Computed values

Cr₂S₃ (C2/m) by r²SCAN+rVV10 -> heat of formation -1.0 eV/atom; vs observed: Cr2S3 (phase not stated): formation enthalpy -110 kcal/mol, or -0.954 eV/atom (298 K)
NaCaHg₂ (Fm-3m) by DFT (r2SCAN) -> heat of formation -0.4 eV/atom
CaInTeI₂ (P-3m1) by r²SCAN+rVV10 -> heat of formation -1.3 eV/atom
La₃MgN (Pm-3m) by DFT (r2SCAN) -> heat of formation -0.7 eV/atom
Sb4O5 (Imm2) by DFT (r2SCAN) -> heat of formation -1.3 eV/atom
Hf₃Ti₃CoIn₂ (P-62m) by DFT (r2SCAN) -> heat of formation -0.2 eV/atom
PrRh₂IrB₂ (Cccm) by r²SCAN+rVV10 -> heat of formation -0.7 eV/atom
TaNbN2Cl2 (Pmm2) by DFT (r2SCAN) -> heat of formation -1.4 eV/atom
Ba2HgWO6 (I4/m) by hybrid DFT (HSE06) -> heat of formation -2.2 eV/atom
Rb3HfSbS2 (Cm) by r²SCAN+rVV10 -> heat of formation -1.1 eV/atom
SnTaS₂ (P6₃/mmc) by DFT-PBEsol -> heat of formation -0.9 eV/atom
Rh₃S₈ (R-3) by DFT (r2SCAN) -> heat of formation -0.5 eV/atom
Hf₂Ge₂Te₅Se (P3m1) by r²SCAN+rVV10 -> heat of formation -0.7 eV/atom
Rb₃PtSb (Cmcm) by r²SCAN+rVV10 -> heat of formation -0.3 eV/atom
LiAgPdCl₆ (P312) by DFT (r2SCAN) -> heat of formation -0.9 eV/atom
Ca₂NF (I4₁/amd) by r²SCAN+rVV10 -> heat of formation -2.3 eV/atom